Simulation summary

crystal	space group	method	DOS near E_F (about ±0.2 eV) [states/eV per atom]
Ta3AuZn2	P4/mmm	rVV10	0.515
monoclinic NbPt	P2/m	SCAN+rVV10	0.448